First-principles data

complex of one oxygen vacancy and 2 hydrogen atoms near the a-HfO₂/a-Al₂O₃ interface, within non-crystalline Al₂O₃, 0.1 Å from interface no. 1 | DFT (r2SCAN) (remark: one site in one model; a metastable level in HSE06; includes a wider rearrangement of the stack; the same calculation in HSE06 missed its lab check) | (+1/0) charge transition level above the a-HfO₂ VBM 1.37 eV
near-interfacial V_O in model 2 of an amorphous HfO₂/SiO₂ bilayer, both layers amorphous, within non-crystalline HfO₂, 1.0 Å from interface no. 1 | DFT (r2SCAN) (remark: one site in one model; a lower structure may be missing; the same calculation in HSE06 missed its lab check) | (+2/+1) charge transition level above the a-HfO₂ VBM 2.92 eV